DFT results

Formula	Space group	Functional	Result
InCuPtZr	F-43m	r²SCAN	mean Bader basin volume (Zr) 13.6 Å³; mean Bader basin volume (Pt) 23.4 Å³; mean Bader basin volume (Cu) 14.8 Å³; mean Bader basin volume (In) 17.1 Å³
C5H4N2O5Pb	P21/c	r2SCAN+rVV10	gap slope with pressure -58.4 meV/GPa; computed gap slope with log volume 2.03 eV; computed least direct gap slope with log volume 1.76 eV; hydrostatic bulk modulus 34.7 GPa